Computed values

C₅FeO₅ in C2/c, monoclinic (P = 1.5 GPa) was studied in r²SCAN+rVV10, where its calculated band gap equals 3.74 eV.
Within DFT-PBEsol, Al₇N₂P₂As₃ in Cm, monoclinic is found to have a longitudinal speed of sound in a polycrystal of 6.848 km/s, a transverse speed of sound in a polycrystal of 3.757 km/s and an elastic Debye temperature of 478.4 K.